Simulation summary

LaB3O6 in C2/c, compare: structure / PBE against the same structure / PBE energy above the lower-lying structure in the trial's report -13 meV/atom
Y2Pd6B in P4/mmm, compare: structure / PBE against the same structure / PBE energy above the lower-lying structure in the trial's report 44 meV/atom